Cu2SnTe3 (space group #44) | PET-MAD-S 1.6 (machine-learned potential) | lowest optical phonon at the zone centre (negative if imaginary): 47.27 cm⁻¹
InAlSb2 (space group P3m1), -2.25% biaxial strain in the (0001) plane, other dimensions held | r2SCAN meta-GGA | mean distance to the nearest neighbour: 2.684 Å | shortest distance from Sb to its first shell of neighbours: 2.655 Å | longest distance from Sb to its first shell of neighbours: 2.808 Å